[r2SCAN+U+rVV10] ZnCo(TeO3)Br2 (space group Pccn): net spin moment = 0.00 μ_B/atom